Simulation summary

formula	symmetry	case	method	result
InB₃P₃As	Cm	-1% biaxial strain in the (001) plane	GFN1-xTB (tight binding)	near-Fermi-level density of states (DOS, window half-width ≈ 0.2 eV) 0.049 states/eV per atom
HfTi₃MoC₅	R3m	-	r²SCAN	near-Fermi-level density of states (DOS, window half-width ≈ 0.2 eV) 0.236 states/eV per atom
Al₂B₂P₃Sb	P3m1	-	HSE06	near-Fermi-level density of states (DOS, window half-width ≈ 0.2 eV) 0.144 states/eV per atom
AlIn₂N₂P	P3m1	-	TM	near-Fermi-level density of states (DOS, window half-width ≈ 0.2 eV) 0.106 states/eV per atom
Hf₃Nb₃Pt₂	Pmm2	-1.5% uniaxial strain along [010]	vdW-DF2	near-Fermi-level density of states (DOS, window half-width ≈ 0.2 eV) 0.751 states/eV per atom; strain energy 3.590 meV/atom; σ (uniaxial, tension positive) -3.867 GPa
Pb₂ZrTaO₆	Fm3̄m	-	GGA-PBEsol	near-Fermi-level density of states (DOS, window half-width ≈ 0.2 eV) 0.414 states/eV per atom; Voigt–Reuss–Hill shear modulus 42.71 GPa; polycrystalline Young's modulus (Hill) 119.0 GPa; elastic tensor component C11 343.7 GPa; elastic tensor component C12 105.0 GPa; elastic tensor component C44 17.80 GPa
niobium metal	R3̄m	-	r²SCAN-L	near-Fermi-level density of states (DOS, window half-width ≈ 0.2 eV) 1.390 states/eV per atom; average v_F 4.146 10⁵ m/s
NbAg₂	P6/mmm	+3.38% shear strain between [0001] and [1-100]	optPBE-vdW	near-Fermi-level density of states (DOS, window half-width ≈ 0.2 eV) 0.352 states/eV per atom; average v_F 4.453 10⁵ m/s; strain energy 2.082 meV/atom; stress in shear 1.124 GPa
CoPtAs	P4/nmm	-	LAK	near-Fermi-level density of states (DOS, window half-width ≈ 0.2 eV) 0.275 states/eV per atom
Ir₄Zn₃Si	I4/mmm	-	WC	near-Fermi-level density of states (DOS, window half-width ≈ 0.2 eV) 0.245 states/eV per atom
Ag₄Cd₄Bi	I4/mmm	-	WC	near-Fermi-level density of states (DOS, window half-width ≈ 0.2 eV) 0.288 states/eV per atom
TiWCo₂Si₄	P2/m	-	GGA-PBEsol	near-Fermi-level density of states (DOS, window half-width ≈ 0.2 eV) 0.611 states/eV per atom; maximum site-projected spin moment 0.135 Bohr magnetons
molybdenum ditelluride	C2/m	-	LDA	near-Fermi-level density of states (DOS, window half-width ≈ 0.2 eV) 0.326 states/eV per atom; Voigt–Reuss–Hill shear modulus 21.77 GPa; polycrystalline Young's modulus (Hill) 56.03 GPa; Poisson's ratio (Hill) 0.287
RhAgF₆	R3̄	-	GGA-PBEsol	near-Fermi-level density of states (DOS, window half-width ≈ 0.2 eV) 0.681 states/eV per atom; spin polarisation near the Fermi level -72.79 %; maximum site-projected spin moment 0.898 Bohr magnetons
Ir₄AgCu	Amm2	-	HSE06	near-Fermi-level density of states (DOS, window half-width ≈ 0.2 eV) 0.660 states/eV per atom
Sr₂PdCoSi₂	P4̄m2	-	MS-PBEl	near-Fermi-level density of states (DOS, window half-width ≈ 0.2 eV) 0.549 states/eV per atom; spin polarisation near the Fermi level 8.78 %; maximum site-projected spin moment 1.100 Bohr magnetons